Calculated properties

Al2Co [P4/mmm]; SevenNet-l3i5 (machine-learned potential); K0 127 GPa
Au3Na2KSbAs [R3m]; PET-OMAD-S (machine-learned potential); K0 31 GPa
Cs2PdCuCl6 [I4/mmm]; SevenNet-l3i5 (machine-learned potential) (remark: doubtful: the cell is unstable against strain in DFT); K0 15 GPa
AlHgTeI [P3m1]; PBEsol (remark: doubtful: it relaxed to a cell whose proportions differ from the given one's by over 8%); K0 15 GPa